First-principles data

An O atom (bonded to 2 Ga and 2 Zn; 3.10 Å from the defect) at interstitial H (charge -1; as H on metal; nearest metals Zn at 1.6 Å, Zn at 2.0 Å, Zn at 2.4 Å, Ga at 2.5 Å and Ga at 2.9 Å) in amorphous gallium zinc oxide with an atomic Ga:Zn ratio of 1:2 was studied in DFT (r2SCAN) (remark: not checked against measurements; a learned potential made the glass; usually not the lowest form at this charge; includes a lasting rearrangement of the glass; without the cell's charged background, about 0.2 eV higher per unit of positive charge; with the core hole its sign may differ), where its initial-state O 1s binding energy relative to the average for oxygen in the defect-free film equals 0.16 eV and its initial-state ΔBE(O 1s) vs. the same atom without the defect equals 0.04 eV.
An O atom (bonded to 3 Ga; 3.72 Å from the defect) at an O vacancy (charge +2; the missing O was bonded to 2 Ga and 1 Zn; nearest metals Ga at 2.3 Å, Zn at 2.3 Å, Ga at 2.4 Å, Ga at 3.1 Å and Ga at 3.4 Å) in amorphous gallium zinc oxide with an atomic Ga:Zn ratio of 2:1 was studied in DFT (r2SCAN) (remark: not checked against measurements; a learned potential made the glass; without the cell's charged background, about 0.2 eV higher per unit of positive charge; with the core hole its sign may differ), where its initial-state O 1s binding energy relative to the average for oxygen in the defect-free film equals 0.38 eV and its initial-state ΔBE(O 1s) vs. the same atom without the defect equals 0.47 eV.
Within DFT (r2SCAN), an O atom (bonded to 1 In, 1 Ga and 1 Zn; 3.58 Å from the defect) at an O vacancy (charge +2; the missing O was bonded to 2 In and 2 Zn; nearest metals Zn at 2.4 Å, In at 2.6 Å, Zn at 2.6 Å, In at 2.7 Å and In at 3.3 Å) in a-InGaZnO (In:Ga:Zn = 5:1:3) (remark: not checked against measurements; a learned potential made the glass; includes a lasting rearrangement of the glass; without the cell's charged background, about 0.2 eV higher per unit of positive charge; with the core hole its sign may differ) is found to have an initial-state O 1s binding energy relative to the average for oxygen in the defect-free film of 0.49 eV and an initial-state ΔBE(O 1s) vs. the same atom without the defect of 0.01 eV.
Within DFT (r2SCAN), an O atom (bonded to 2 Ga and 1 Zn; 3.39 Å from the defect) at an O vacancy (charge 0; the missing O was bonded to 1 In, 2 Ga and 1 Zn; nearest metals Ga at 1.5 Å, Zn at 1.7 Å, Ga at 2.3 Å, In at 2.3 Å and Ga at 3.5 Å) in a-InGaZnO (In:Ga:Zn = 1:4:1) (remark: not checked against measurements; a learned potential made the glass; with the core hole its sign may differ) is found to have an initial-state O 1s binding energy relative to the average for oxygen in the defect-free film of -0.38 eV and an initial-state ΔBE(O 1s) vs. the same atom without the defect of -0.13 eV.
Within DFT (r2SCAN), an O atom (neighbours Ga at 1.93 Å (which has 4 O), In at 2.11 Å (5 O), In at 2.23 Å (5 O), In at 2.31 Å (6 O); 2.26 Å from the defect) at an O vacancy holding one H (charge +1; as H on metal; the missing O was bonded to 4 In; nearest metals In at 2.1 Å, In at 2.1 Å, In at 2.4 Å, In at 2.5 Å and Ga at 3.4 Å) in amorphous In-Ga oxide (In:Ga = 2:1) (remark: not checked against measurements; a learned potential made the glass; without the cell's charged background, about 0.2 eV higher per unit of positive charge; with the core hole its sign may differ) is found to have an initial-state O 1s binding energy relative to the average for oxygen in the defect-free film of 0.42 eV and an initial-state ΔBE(O 1s) vs. the same atom without the defect of 0.79 eV.
Within DFT (r2SCAN), an O atom (bonded to 3 In and 1 Zn; 2.87 Å from the defect) at an O vacancy (charge +2; the missing O was bonded to 3 In and 1 Zn; nearest metals In at 2.5 Å, In at 2.6 Å, Zn at 2.7 Å, In at 2.9 Å and In at 3.4 Å) in a-InGaZnO (In:Ga:Zn = 3:1:1) (remark: not checked against measurements; a learned potential made the glass; without the cell's charged background, about 0.2 eV higher per unit of positive charge; with the core hole its sign may differ) is found to have an initial-state O 1s binding energy relative to the average for oxygen in the defect-free film of 0.47 eV and an initial-state ΔBE(O 1s) vs. the same atom without the defect of 0.51 eV.
Within DFT (r2SCAN), an O atom (bonded to 2 Ga and 2 Zn; 3.21 Å from the defect) at an O vacancy (charge 0; the missing O was bonded to 3 In and 1 Zn; nearest metals In at 1.9 Å, Zn at 1.9 Å, In at 2.1 Å, In at 3.2 Å and Zn at 3.5 Å) in a-InGaZnO (In:Ga:Zn = 3:2:1) (remark: not checked against measurements; a learned potential made the glass; it may ionize in a larger cell; with the core hole its sign may differ) is found to have an initial-state O 1s binding energy relative to the average for oxygen in the defect-free film of 0.19 eV and an initial-state ΔBE(O 1s) vs. the same atom without the defect of 0.07 eV.
An O atom (bonded to 3 In and 1 Zn; 2.92 Å from the defect) at an O vacancy holding one H (charge -1; as H on metal; the missing O was bonded to 2 In and 2 Zn; nearest metals Zn at 1.9 Å, In at 1.9 Å, Zn at 2.4 Å, In at 2.6 Å and Zn at 3.0 Å) in amorphous In-Zn oxide (In:Zn = 1:2) was studied in DFT (r2SCAN) (remark: not checked against measurements; a learned potential made the glass; it may ionize in a larger cell; metals trap two of the electrons, and in HSE06 such forms are almost never as stable as charge +1; without the cell's charged background, about 0.2 eV higher per unit of positive charge; with the core hole its sign may differ), where its initial-state O 1s binding energy relative to the average for oxygen in the defect-free film equals -0.14 eV and its initial-state ΔBE(O 1s) vs. the same atom without the defect equals -0.14 eV.
An O atom (bonded to 3 Ga; 2.96 Å from the defect) at an O vacancy holding one H (charge +1; as H on metal; the missing O was bonded to 3 Ga; nearest metals Ga at 1.7 Å, Ga at 1.9 Å, Ga at 2.3 Å, Ga at 3.0 Å and Ga at 3.7 Å) in amorphous-phase Ga2O3 was studied in DFT (r2SCAN) (remark: not checked against measurements; a learned potential made the glass; without the cell's charged background, about 0.2 eV higher per unit of positive charge; with the core hole its sign may differ), where its initial-state O 1s binding energy relative to the average for oxygen in the defect-free film equals 0.43 eV and its initial-state ΔBE(O 1s) vs. the same atom without the defect equals 0.21 eV.
Within DFT (r2SCAN), an O atom (bonded to 3 In and 1 Zn; 3.18 Å from the defect) at interstitial H (charge -1; as H on metal; nearest metals In at 1.9 Å, In at 2.0 Å, Zn at 2.7 Å, In at 2.9 Å and In at 3.5 Å) in amorphous indium zinc oxide with an atomic In:Zn ratio of 5:1 (remark: not checked against measurements; a learned potential made the glass; usually not the lowest form at this charge; includes a lasting rearrangement of the glass; without the cell's charged background, about 0.2 eV higher per unit of positive charge; with the core hole its sign may differ) is found to have an initial-state O 1s binding energy relative to the average for oxygen in the defect-free film of -0.21 eV and an initial-state ΔBE(O 1s) vs. the same atom without the defect of 0.23 eV.
An O atom (bonded to 2 Ga and 1 Zn; 3.58 Å from the defect) at interstitial H (charge +1; as a hydroxyl; nearest metals Zn at 2.3 Å, In at 2.4 Å, Ga at 2.6 Å, In at 2.6 Å and Ga at 2.8 Å) in a-InGaZnO (In:Ga:Zn = 1:2:1) was studied in DFT (r2SCAN) (remark: not checked against measurements; a learned potential made the glass; without the cell's charged background, about 0.2 eV higher per unit of positive charge; with the core hole its sign may differ), where its initial-state O 1s binding energy relative to the average for oxygen in the defect-free film equals 0.43 eV and its initial-state ΔBE(O 1s) vs. the same atom without the defect equals 0.03 eV.
Within DFT (r2SCAN), an O atom (bonded to 1 Ga and 2 Zn; 3.57 Å from the defect) at an O vacancy holding two H (charge +2; as one H on metal and a hydroxyl; the missing O was bonded to 2 Ga and 1 Zn; nearest metals Ga at 1.8 Å, Ga at 1.9 Å, Zn at 2.6 Å, Zn at 3.2 Å and Ga at 3.4 Å) in a-InGaZnO (In:Ga:Zn = 1:3:6) (remark: not checked against measurements; a learned potential made the glass; without the cell's charged background, about 0.2 eV higher per unit of positive charge; with the core hole its sign may differ) is found to have an initial-state O 1s binding energy relative to the average for oxygen in the defect-free film of 0.06 eV and an initial-state ΔBE(O 1s) vs. the same atom without the defect of 0.24 eV.
An O atom (bonded to 2 In and 1 Zn; 3.56 Å from the defect) at interstitial H (charge +1; as a hydroxyl; nearest metals In at 2.5 Å, In at 2.6 Å, Zn at 2.7 Å, In at 2.8 Å and Zn at 2.9 Å) in amorphous indium zinc oxide with an atomic In:Zn ratio of 2:1 was studied in DFT (r2SCAN) (remark: not checked against measurements; a learned potential made the glass; without the cell's charged background, about 0.2 eV higher per unit of positive charge; with the core hole its sign may differ), where its initial-state O 1s binding energy relative to the average for oxygen in the defect-free film equals -0.25 eV and its initial-state ΔBE(O 1s) vs. the same atom without the defect equals -0.09 eV.
An O atom (bonded to 2 In and 1 Zn; 3.55 Å from the defect) at interstitial H (charge -1; as a hydroxyl; nearest metals Zn at 2.5 Å, Zn at 2.6 Å, Ga at 2.6 Å, Zn at 2.7 Å and Zn at 3.0 Å) in a-InGaZnO (In:Ga:Zn = 5:1:6) was studied in DFT (r2SCAN) (remark: not checked against measurements; a learned potential made the glass; it may ionize in a larger cell; metals trap two of the electrons, and in HSE06 such forms are almost never as stable as charge +1; includes a lasting rearrangement of the glass; without the cell's charged background, about 0.2 eV higher per unit of positive charge; with the core hole its sign may differ), where its initial-state O 1s binding energy relative to the average for oxygen in the defect-free film equals -0.49 eV and its initial-state ΔBE(O 1s) vs. the same atom without the defect equals 0.11 eV.
Within DFT (r2SCAN), an O atom (bonded to 2 In and 2 Zn; 3.08 Å from the defect) at an O vacancy holding one H (charge +1; as H on metal; the missing O was bonded to 2 In and 2 Zn; nearest metals Zn at 2.0 Å, In at 2.2 Å, Zn at 2.3 Å, In at 2.4 Å and In at 2.8 Å) in amorphous In-Zn oxide (In:Zn = 1:5) (remark: not checked against measurements; a learned potential made the glass; without the cell's charged background, about 0.2 eV higher per unit of positive charge; with the core hole its sign may differ) is found to have an initial-state O 1s binding energy relative to the average for oxygen in the defect-free film of 0.21 eV and an initial-state ΔBE(O 1s) vs. the same atom without the defect of 0.26 eV.
Within DFT (r2SCAN), an O atom (bonded to 1 In, 1 Ga and 1 Zn; to 2 In, 1 Ga and 1 Zn without the defect; 3.02 Å from the defect) at an O vacancy with one H 4.6 Å away (charge +1; as H on metal; the missing O was bonded to 1 In and 3 Zn; the metals nearest to the vacant site are Zn at 1.9 Å, Zn at 2.3 Å, In at 2.6 Å, Zn at 2.9 Å and Ga at 3.2 Å) in amorphous InGaZnO4 cooled from the melt at 270 K/ps (remark: not checked against measurements; a learned potential made the glass; includes a lasting rearrangement of the glass; without the cell's charged background, about 0.2 eV higher per unit of positive charge; with the core hole its sign may differ) is found to have an initial-state O 1s binding energy relative to the average for oxygen in the defect-free film of -0.04 eV and an initial-state ΔBE(O 1s) vs. the same atom without the defect of -0.19 eV.
Within DFT (r2SCAN), an O atom (bonded to 3 In and 1 Zn; 3.20 Å from the defect) at an O vacancy with one H 2.5 Å away (charge -1; as H on metal; the missing O was bonded to 2 In, 1 Ga and 1 Zn; the metals nearest to the vacant site are In at 1.6 Å, Ga at 1.7 Å, Zn at 2.3 Å, In at 2.6 Å and In at 3.5 Å) in a-InGaZnO (In:Ga:Zn = 2:3:1) (remark: not checked against measurements; a learned potential made the glass; metals trap two of the electrons, and in HSE06 such forms are almost never as stable as charge +1; without the cell's charged background, about 0.2 eV higher per unit of positive charge; with the core hole its sign may differ) is found to have an initial-state O 1s binding energy relative to the average for oxygen in the defect-free film of -0.24 eV and an initial-state ΔBE(O 1s) vs. the same atom without the defect of -0.03 eV.
Within DFT (r2SCAN), an O atom (bonded to 1 Ga and 3 Zn; to 4 Zn without the defect; 2.40 Å from the defect) at an O vacancy (charge +2; the missing O was bonded to 2 Ga and 2 Zn; nearest metals Ga at 1.9 Å, Zn at 2.2 Å, Zn at 2.3 Å, Ga at 3.3 Å and Zn at 3.6 Å) in amorphous Ga-Zn oxide (Ga:Zn = 1:1) (remark: not checked against measurements; a learned potential made the glass; includes a lasting rearrangement of the glass; without the cell's charged background, about 0.2 eV higher per unit of positive charge; with the core hole its sign may differ) is found to have an initial-state O 1s binding energy relative to the average for oxygen in the defect-free film of 0.48 eV and an initial-state ΔBE(O 1s) vs. the same atom without the defect of 0.73 eV.
Within DFT (r2SCAN), an O atom (bonded to 2 In and 2 Zn; 2.82 Å from the defect) at interstitial H (charge -1; as H on metal; nearest metals Zn at 1.7 Å, Zn at 1.7 Å, Zn at 2.1 Å, In at 3.4 Å and Zn at 3.5 Å) in amorphous indium zinc oxide with an atomic In:Zn ratio of 1:1 (remark: not checked against measurements; a learned potential made the glass; usually not the lowest form at this charge; includes a lasting rearrangement of the glass; without the cell's charged background, about 0.2 eV higher per unit of positive charge; with the core hole its sign may differ) is found to have an initial-state O 1s binding energy relative to the average for oxygen in the defect-free film of 0.09 eV and an initial-state ΔBE(O 1s) vs. the same atom without the defect of 0.18 eV.
Within DFT (r2SCAN), an O atom (bonded to 2 Ga and 1 Zn; 2.94 Å from the defect) at an O vacancy holding one H (charge +1; as H on metal; the missing O was bonded to 3 Ga; nearest metals Ga at 1.8 Å, Ga at 2.1 Å, Ga at 2.9 Å, Ga at 3.1 Å and Ga at 3.7 Å) in amorphous gallium zinc oxide with an atomic Ga:Zn ratio of 5:1 (remark: not checked against measurements; a learned potential made the glass; includes a lasting rearrangement of the glass; without the cell's charged background, about 0.2 eV higher per unit of positive charge; with the core hole its sign may differ) is found to have an initial-state O 1s binding energy relative to the average for oxygen in the defect-free film of -0.19 eV and an initial-state ΔBE(O 1s) vs. the same atom without the defect of -0.48 eV.
An O atom (neighbours In at 2.19 Å (which has 5 O), In at 2.25 Å (5 O), In at 2.29 Å (5 O), In at 2.32 Å (6 O); 1.68 Å from the defect) at an O vacancy (charge +2; the missing O was bonded to 4 In; nearest metals In at 2.0 Å, In at 2.3 Å, In at 2.5 Å, In at 2.6 Å and In at 3.1 Å) in a-InGaZnO (In:Ga:Zn = 4:1:1) was studied in DFT (r2SCAN) (remark: not checked against measurements; a learned potential made the glass; includes a lasting rearrangement of the glass; without the cell's charged background, about 0.2 eV higher per unit of positive charge; with the core hole its sign may differ), where its initial-state O 1s binding energy relative to the average for oxygen in the defect-free film equals 0.55 eV and its initial-state ΔBE(O 1s) vs. the same atom without the defect equals 0.72 eV.
An O atom (neighbours Zn at 1.99 Å (which has 5 O), Zn at 2.01 Å (4 O), Zn at 2.07 Å (4 O), In at 2.09 Å (6 O); 2.42 Å from the defect) at interstitial H (charge -1; as H on metal; nearest metals Zn at 1.6 Å, In at 1.9 Å, Zn at 2.7 Å, Zn at 3.0 Å and Zn at 3.1 Å) in amorphous indium zinc oxide with an atomic In:Zn ratio of 1:3 was studied in DFT (r2SCAN) (remark: not checked against measurements; a learned potential made the glass; usually not the lowest form at this charge; without the cell's charged background, about 0.2 eV higher per unit of positive charge; with the core hole its sign may differ), where its initial-state O 1s binding energy relative to the average for oxygen in the defect-free film equals -0.76 eV and its initial-state ΔBE(O 1s) vs. the same atom without the defect equals -0.87 eV.
Within DFT (r2SCAN), an O atom (bonded to 2 In, 1 Ga and 1 Zn; 3.87 Å from the defect) at interstitial H (charge -1; as H on metal; nearest metals In at 1.9 Å, In at 2.5 Å, In at 2.5 Å, Zn at 2.5 Å and Ga at 2.7 Å) in amorphous In-Ga-Zn oxide (In:Ga:Zn = 2:1:3) (remark: not checked against measurements; a learned potential made the glass; usually not the lowest form at this charge; without the cell's charged background, about 0.2 eV higher per unit of positive charge; with the core hole its sign may differ) is found to have an initial-state O 1s binding energy relative to the average for oxygen in the defect-free film of 0.38 eV and an initial-state ΔBE(O 1s) vs. the same atom without the defect of -0.02 eV.
Within DFT (r2SCAN), an O atom (bonded to 3 Ga; 3.02 Å from the defect) at an O vacancy (charge 0; the missing O was bonded to 3 Ga; nearest metals Ga at 1.4 Å, Ga at 1.6 Å, Ga at 2.8 Å, Ga at 3.2 Å and Ga at 3.4 Å) in amorphous In-Ga oxide (In:Ga = 1:5) (remark: not checked against measurements; a learned potential made the glass; with the core hole its sign may differ) is found to have an initial-state O 1s binding energy relative to the average for oxygen in the defect-free film of 0.47 eV and an initial-state ΔBE(O 1s) vs. the same atom without the defect of 0.06 eV.